{"formula": "Y3Pt (100)", "sg": "Pnma", "case": "3.5 Å film", "xc": "MACE-MPA-0 (machine-learned potential)", "E_surf [J/m²]": 1.07}
{"formula": "SmMnSi (100)", "sg": "P4/nmm", "case": "7.8 Å film", "xc": "MACE-MPA-0 (machine-learned potential)", "E_surf [J/m²]": 1.18}
{"formula": "Y3PtZn2 (10-10)", "sg": "P-3m1", "case": "8.5 Å film", "xc": "MS-B86bl", "remark": "doubtful: it includes the strain energy of another functional's geometry", "E_surf [J/m²]": 1.15}
{"formula": "HfNi7As2", "sg": "I4/mmm", "case": "(100) surface, 7.4 Å film", "xc": "HSE06", "remark": "doubtful: it includes the strain energy of another functional's geometry", "E_surf [J/m²]": 1.68}
{"formula": "NbCuSn (010)", "sg": "Pnma", "case": "7.8 Å film", "xc": "r²SCAN", "E_surf [J/m²]": 1.71}
{"formula": "InGaAl3Sb5", "sg": "R3m", "case": "(11-20) surface, 6.6 Å film", "xc": "HSE06", "E_surf [J/m²]": 0.57}
{"formula": "Ag2InGaSe2Te2", "sg": "C2", "case": "(100) surface, 6.2 Å film", "xc": "r2SCAN+D4", "remark": "doubtful: it includes the strain energy of another functional's geometry", "E_surf [J/m²]": 0.60}
{"formula": "Cs2CaClI3 (010)", "sg": "Immm", "case": "15.1 Å film", "xc": "vdW-DF-C09", "remark": "doubtful: it includes the strain energy of another functional's geometry", "E_surf [J/m²]": 0.25}
{"formula": "Ti3Nb2Al2 (0001)", "sg": "R-3m", "case": "13.3 Å film", "xc": "GAM", "E_surf [J/m²]": 3.05}
{"formula": "VW (111)", "sg": "Fd-3m", "case": "14.1 Å film", "xc": "HISS", "remark": "doubtful: it includes the strain energy of another functional's geometry", "E_surf [J/m²]": 3.42}
{"formula": "RuNi4Al5", "sg": "P4/mmm", "case": "(101) surface, 11.4 Å film", "xc": "r²SCAN", "E_surf [J/m²]": 2.57}
{"formula": "YZr2Ga", "sg": "Cmcm", "case": "(010) surface, 10.3 Å film", "xc": "HISS", "remark": "doubtful: it includes the strain energy of another functional's geometry", "E_surf [J/m²]": 0.87}
{"formula": "TiPt5", "sg": "Cmmm", "case": "(100) surface, 5.8 Å film", "xc": "r2SCAN+SOC", "E_surf [J/m²]": 2.34}
{"formula": "SrMg2Zn2In2 (11-20)", "sg": "R-3m", "case": "9.2 Å film", "xc": "PET-MAD-S 1.6 (machine-learned potential)", "E_surf [J/m²]": 0.74}
{"formula": "TaPd2Cu (100)", "sg": "I4/mmm", "case": "5.8 Å film", "xc": "HSE06", "remark": "doubtful: it includes the strain energy of another functional's geometry", "E_surf [J/m²]": 2.27}
{"formula": "IrInO4 (110)", "sg": "I4_1md", "case": "9.3 Å film", "xc": "GGA-PBEsol", "E_surf [J/m²]": 1.22}
{"formula": "Y3Co2Zn (110)", "sg": "P4/mmm", "case": "4.7 Å film", "xc": "PBEsol+SOC", "E_surf [J/m²]": 1.14}
{"formula": "Fe2Ir", "sg": "C2/m", "case": "(001) surface, 11.7 Å film", "xc": "SevenNet-0 (machine-learned potential)", "E_surf [J/m²]": 1.95}
{"formula": "KLiS (100)", "sg": "P4/nmm", "case": "8.5 Å film", "xc": "LDA", "remark": "doubtful: it includes the strain energy of another functional's geometry", "E_surf [J/m²]": 0.61}
{"formula": "Zr4CoGa (101)", "sg": "P4/mcc", "case": "8.3 Å film", "xc": "HSE06", "remark": "doubtful: it includes the strain energy of another functional's geometry", "E_surf [J/m²]": 1.75}
{"formula": "MgLaAgIn (110)", "sg": "F-43m", "case": "7.7 Å film", "xc": "optB86b-vdW", "remark": "doubtful: it includes the strain energy of another functional's geometry", "E_surf [J/m²]": 0.95}
{"formula": "Ti6RuCu5", "sg": "Cmm2", "case": "(010) surface, 6.5 Å film", "xc": "LDA", "remark": "doubtful: it includes the strain energy of another functional's geometry", "E_surf [J/m²]": 2.20}
{"formula": "Ba3LaAg4 (110)", "sg": "P4/mmm", "case": "8.3 Å film", "xc": "MACE-MPA-0 (machine-learned potential)", "E_surf [J/m²]": 0.42}
{"formula": "Cs2PtF4Cl2 (100)", "sg": "I4/mmm", "case": "3.5 Å film", "xc": "HSE06", "E_surf [J/m²]": 0.14}